Simulation summary

PBEsol (partly with r2SCAN force constants) + T-matrix and Boltzmann transport run on 4H-SiC [P6_3mc], Ni_C center, 1×10²⁰ cm⁻³ neutral defects on carbon k sites in 4H, averaged over crystal directions (remark: the same calculation in r2SCAN missed its lab check; from a small supercell, whose images affect the defect strongly) finished: lattice thermal conductivity at 300 K with defect scattering from the mass difference only = 221 W m⁻¹ K⁻¹, κ_L (300 K, defect IFC perturbation only) = 120 W m⁻¹ K⁻¹